- Nb₄Fe₅Ge in P4/mmm: PBEsol electronic density of states near the Fermi level (within about 0.2 eV) 0.797 states/eV per atom, spin polarization near E_F 56.61 %, maximum spin magnetic moment on a single atom 1.177 μB
- CeV₂ in P6/mmm: PBEsol elastic constant C44 -8.09 GPa
- Ti₄WMn₅ in P4/mmm: r2SCAN (remark: doubtful) elastic constant C13 72.02 GPa, elastic constant C33 285.1 GPa, elastic constant C44 68.94 GPa, maximum spin magnetic moment on a single atom 2.211 μB, Poisson's ratio (Voigt–Reuss–Hill average) 0.264, longitudinal sound velocity v_l (polycrystalline) 5.782 km/s
- Ti₁₂Cu₃Ni in I4/mmm: LDA electronic density of states near the Fermi level (within about 0.4 eV) 1.099 states/eV per atom
- Cd₃Mg₅S₄Se₄ in P3m1: r²SCAN0 theoretical energy gap 3.30 eV
- VCrFe in P4/nmm: PBEsol mean atomic volume 11.5 Å3/atom
- Y6As5S in C2/m, +1% biaxial strain in the (001) plane: r2SCAN electronic density of states near the Fermi level (within about 0.4 eV) 0.165 states/eV per atom, energy relative to the unstrained structure 2.291 meV per atom, mean in-plane normal stress in the tension-positive convention 1.555 GPa
- Mg₂N in R3̄m: rVV10 E_f -0.57 eV/atom